A sheet of SnZnSe2 [P63mc] (2 layers) was studied in HISS, where its calculated minimum direct energy gap equals 1.554 eV.
Within HSE06, the (100) surface of WVO4 [P-421m] (9.4 Å film) (remark: doubtful) is found to have a calculated minimum direct energy gap of 0.809 eV.
A (001)-oriented surface of dilithium tungstate(IV) (12.5 Å thick layer) was studied in sX-LDA, where its calculated minimum direct energy gap equals 5.139 eV.
Within HSE06, As₂Ga₃P [C222₁] is found to have a calculated minimum direct energy gap of 1.740 eV.
A (100)-oriented surface of caesium tetrachloroaluminate [Pnma] (11.6 Å thick layer) was studied in HISS, where its calculated minimum direct energy gap equals 7.409 eV.
A two-dimensional structure of ordered InSe₀.₇₅S₀.₂₅ [P2/m] (number of layers: 1) was studied in HSE12s, where its calculated minimum direct energy gap equals 2.493 eV.
ordered Cs₀.₅Li₀.₅I [Immm] was studied in PBEsol, where its calculated minimum direct energy gap equals 3.709 eV.
Within HSEsol, CaZnP [C2/m] is found to have a calculated minimum direct energy gap of 1.200 eV.
A (001)-oriented surface of BaHfSe₃ [Cmcm] (7.8 Å thick layer) was studied in HISS, where its calculated minimum direct energy gap equals 2.302 eV.
A (110)-oriented surface of GaLaSe₂ [Pmc2₁] (10.2 Å thick layer) was studied in PBEsol, where its calculated minimum direct energy gap equals 0.754 eV.
A (001)-oriented surface of GeO₆Ti₂ [P4₂/mnm] (4.4 Å thick layer) was studied in r2SCAN+D3(BJ)-ATM, where its calculated minimum direct energy gap equals 1.679 eV.
The (101) surface of MgIn2Po4 [I-42m] (17.1 Å film) was studied in HISS, where its calculated minimum direct energy gap equals 1.095 eV.
A (010)-oriented surface of Al₂As₅GaIn₂ [Imm2] (8.3 Å thick layer) was studied in PBEsol, where its calculated minimum direct energy gap equals 1.145 eV.
Within HISS, a (112̄0)-oriented surface of As₂CdNa₄ [R3̄m] (7.7 Å thick layer) is found to have a calculated minimum direct energy gap of 0.968 eV.
AlNO₂Zn₂ [Cmc2₁] was studied in TM, where its calculated minimum direct energy gap equals 1.765 eV.
A (100)-oriented surface of F₄Tl₂Zn [I4/mmm] (8.2 Å thick layer) was studied in EV93, where its calculated minimum direct energy gap equals 4.170 eV.
Within HSE06, GaAl2P3 [P31m] is found to have a calculated minimum direct energy gap of 2.736 eV.
Within vdW-DF-C09, a two-dimensional structure of Hf₂S₈SnZr [Pm] (2-layer slab) is found to have a calculated minimum direct energy gap of 1.297 eV.
A (0001)-oriented surface of Ca₃InN₃ [P6₃/m] (5.0 Å thick layer) was studied in HISS+SOC, where its calculated minimum direct energy gap equals 2.395 eV.
Within BEEF-vdW, the (100) surface of FrLiMgTe2 [I-4m2] (6.9 Å film) (remark: doubtful: the cells may differ in a second way, such as a distortion that only some of them made, so their differences needn't come from the stated change) is found to have a calculated minimum direct energy gap of 1.225 eV.
The (100) surface of AgZnAsO4 [I-4] (5.0 Å film) was studied in r2SCAN, where its calculated minimum direct energy gap equals 2.793 eV.
A (0001)-oriented surface of MgNiO₃ [R3̄] (18.0 Å thick layer) was studied in PBEsol, where its calculated minimum direct energy gap equals 0.704 eV.
Within HISS, the (100) surface of CdZn2SSe2 [I-4m2] (10.0 Å film) is found to have a calculated minimum direct energy gap of 2.897 eV.
Within HSE06, a (100)-oriented surface of HgSTe₄Zn₄ [Imm2] (4.3 Å thick layer) is found to have a calculated minimum direct energy gap of 2.958 eV.